First-principles data

When monoclinic NH4WCl4 in C2 is calculated with r2SCAN+rVV10, the largest local moment is 1.12 μ_B, the saturation magnetization is 0.00 T and the energy change from FM to the most stable non-FM ordering is -123 meV per magnetic atom.